a-In₂O₃-Ga₂O₃-SnO₂ (molar ratio 67:21.7:11.3) by r2SCAN (remark: a learned potential made the glass) -> low-frequency dielectric constant 15.102
amorphous Si85Sr15 oxynitride with 62% N by r2SCAN (remark: a learned potential made the glass) -> low-frequency dielectric constant 8.659
a-SiO₂–Y₂O₃–CaO (63.2 mol% SiO₂, 17 mol% Y₂O₃, 19.9 mol% CaO) by r2SCAN (remark: a learned potential made the glass) -> low-frequency dielectric constant 8.986
a-Ge₃₀Te₃₄Se₃₆ (at.%) by r2SCAN (remark: a learned potential made the glass) -> low-frequency dielectric constant 15.135
amorphous Hf92Zr8 oxide by r2SCAN (remark: a learned potential made the glass) -> low-frequency dielectric constant 20.886
amorphous B65Si24Al11 oxide by r2SCAN (remark: a learned potential made the glass) -> low-frequency dielectric constant 3.902
a-Sn₁₃As₁₆Se₇₁ (at.%) by r2SCAN (remark: a learned potential made the glass) -> low-frequency dielectric constant 11.389
a-Ta₂O₅–TiO₂–SiO₂ (63.9 mol% Ta₂O₅, 27.9 mol% TiO₂, 8.2 mol% SiO₂) by r2SCAN (remark: a learned potential made the glass) -> low-frequency dielectric constant 18.932
a-HfO₂–TiO₂–Ta₂O₅–ZrO₂ (58.2 mol% HfO₂, 20.9 mol% TiO₂, 9.9 mol% Ta₂O₅, 11 mol% ZrO₂) by r2SCAN (remark: a learned potential made the glass) -> low-frequency dielectric constant 19.297
a-Si₃₃Te₆₇ (at.%) by r2SCAN (remark: a learned potential made the glass) -> low-frequency dielectric constant 10.589
a-Nb₂O₅–La₂O₃ (53 mol% Nb₂O₅, 47 mol% La₂O₃) by r2SCAN (remark: a learned potential made the glass) -> low-frequency dielectric constant 23.041
a-Ta₂O₅–HfO₂–ZnO–Nb₂O₅ (43 mol% Ta₂O₅, 38.5 mol% HfO₂, 13.3 mol% ZnO, 5.2 mol% Nb₂O₅) by r2SCAN (remark: a learned potential made the glass) -> low-frequency dielectric constant 19.594
a-Ta₂O₅–TiO₂ (38.9 mol% Ta₂O₅, 61.1 mol% TiO₂) by r2SCAN (remark: a learned potential made the glass) -> low-frequency dielectric constant 22.828
amorphous Ti77Nb16Ta7 oxide by r2SCAN (remark: a learned potential made the glass) -> low-frequency dielectric constant 29.347
a-ZnO-SnO₂ (molar ratio 72:28) by r2SCAN (remark: a learned potential made the glass) -> low-frequency dielectric constant 14.247
a-Al₂O₃–HfO₂–SrO–Y₂O₃ (26.7 mol% Al₂O₃, 34.2 mol% HfO₂, 28.8 mol% SrO, 10.3 mol% Y₂O₃) by r2SCAN (remark: a learned potential made the glass) -> low-frequency dielectric constant 13.798
a-TiO₂–SiO₂ (64 mol% TiO₂, 36 mol% SiO₂) by r2SCAN (remark: a learned potential made the glass) -> low-frequency dielectric constant 13.533
a-HfO₂–ZrO₂–SrO–Al₂O₃ (35.2 mol% HfO₂, 29.7 mol% ZrO₂, 25.3 mol% SrO, 9.9 mol% Al₂O₃) by r2SCAN (remark: a learned potential made the glass) -> low-frequency dielectric constant 16.530
a-Ta₂O₅–Ga₂O₃–ZrO₂ (79.4 mol% Ta₂O₅, 7.5 mol% Ga₂O₃, 13.1 mol% ZrO₂) by r2SCAN (remark: a learned potential made the glass) -> low-frequency dielectric constant 18.232
a-In₂O₃–HfO₂ (80.2 mol% In₂O₃, 19.8 mol% HfO₂) by r2SCAN (remark: a learned potential made the glass) -> low-frequency dielectric constant 17.073
a-Si₀.₉₃B₀.₀₇O₀.₃N₁.₁₁ by r2SCAN (remark: a learned potential made the glass) -> low-frequency dielectric constant 7.528
a-ZnO–MgO–Ga₂O₃–In₂O₃ (65.5 mol% ZnO, 19.5 mol% MgO, 9.2 mol% Ga₂O₃, 5.7 mol% In₂O₃) by r2SCAN (remark: a learned potential made the glass) -> low-frequency dielectric constant 12.285
amorphous Zn47Si21Sn17W15 oxide by r2SCAN (remark: a learned potential made the glass) -> low-frequency dielectric constant 11.244
a-HfO₂–SiO₂ (61 mol% HfO₂, 39 mol% SiO₂) by r2SCAN (remark: a learned potential made the glass) -> low-frequency dielectric constant 12.276